We ran r²SCAN+rVV10 on CsLa2Cl7 [Cmcm] and found that its density ρ is 3.67 g/cm^3, its energy above the convex hull of competing phases is 34 meV/atom and its cohesive energy per atom is 4.59 eV atom⁻¹.
We ran r2SCAN on PbFe4S7 [P1] and found that its density ρ is 3.91 g/cm^3, its energy above the convex hull of competing phases is 64 meV/atom and its cohesive energy per atom is 4.01 eV atom⁻¹.
When GeAsTe [No. 166] is calculated with r²SCAN+rVV10, the density ρ is 5.93 g/cm^3, the energy above the convex hull of competing phases is 20 meV/atom, the cohesive energy per atom is 3.24 eV atom⁻¹ and the density of states at the Fermi level is 0.06 per eV per atom.
We ran r2SCAN on Ba$_{2}$PbFeO$_{6}$ [No. 99] and found that its density ρ is 7.43 g/cm^3, its energy above the convex hull of competing phases is 55 meV/atom, its cohesive energy per atom is 4.89 eV atom⁻¹ and its density of states at the Fermi level is 0.11 per eV per atom.
When ZnHfF$_{6}$ [No. 225] is calculated with r2SCAN, the density ρ is 4.60 g/cm^3 and the cohesive energy per atom is 5.14 eV atom⁻¹.
When CdBr2 (R-3m) is measured, the cohesive energy is 2.25 eV per atom (heats of formation). When CdBr2 (hexagonal) is measured, the density is 5.192 g/cm³. When 4H-cadmium(II) bromide is calculated with r²SCAN+rVV10, the density ρ is 5.24 g/cm^3, the energy above the convex hull of competing phases is -110 meV/atom and the cohesive energy per atom is 2.48 eV atom⁻¹.
We ran PBE on KZnSb [No. 194] and found that its density ρ is 3.87 g/cm^3, its energy above the convex hull of competing phases is -93 meV/atom and its cohesive energy per atom is 1.97 eV atom⁻¹.
As measured, Ag2Se (P212121) has a density of 8.24 g/cm³ (α, orthorhombic, X-ray) and a cohesive energy of 2.91 eV per atom (heats of formation). When Ag2Se [P212121] is calculated with r2SCAN, the density ρ is 8.11 g/cm^3, the energy above the convex hull of competing phases is -71 meV/atom, the cohesive energy per atom is 2.89 eV atom⁻¹ and the density of states at the Fermi level is 0.02 per eV per atom.
When BaMn$_{2}$F$_{8}$ [No. 2] is calculated with r²SCAN+rVV10, the density ρ is 4.18 g/cm^3 and the cohesive energy per atom is 4.71 eV atom⁻¹.
When caesium platinide [No. 225] is calculated with PBE, the density ρ is 5.48 g/cm^3, the energy above the convex hull of competing phases is -44 meV/atom and the cohesive energy per atom is 2.37 eV atom⁻¹.
We ran r²SCAN+rVV10 on Sc$_{7}$NI$_{12}$ [No. 148] and found that its density ρ is 5.00 g/cm^3, its energy above the convex hull of competing phases is 23 meV/atom, its cohesive energy per atom is 3.97 eV atom⁻¹ and its density of states at the Fermi level is 0.30 per eV per atom.
We ran rev-vdW-DF2 on N2S3O5 [Cm] and found that its density ρ is 2.01 g/cm^3 and its energy above the convex hull of competing phases is 306 meV/atom.
We ran r2SCAN on CeReC2 [Pnma] and found that its density ρ is 11.08 g/cm^3, its cohesive energy per atom is 6.91 eV atom⁻¹ and its density of states at the Fermi level is 0.667 per eV per atom.
We ran r²SCAN+rVV10 on HgNb2S4 [R-3m] and found that its density ρ is 5.90 g/cm^3, its energy above the convex hull of competing phases is 21 meV/atom, its cohesive energy per atom is 4.84 eV atom⁻¹ and its density of states at the Fermi level is 0.68 per eV per atom.
When AcCoO3 [R-3c] is calculated with r2SCAN, the density ρ is 9.28 g/cm^3, the cohesive energy per atom is 5.88 eV atom⁻¹ and the density of states at the Fermi level is 0.087 per eV per atom.
When Mg2Al2O5 [Pna21] is calculated with r2SCAN, the density ρ is 2.71 g/cm^3 and the cohesive energy per atom is 5.85 eV atom⁻¹.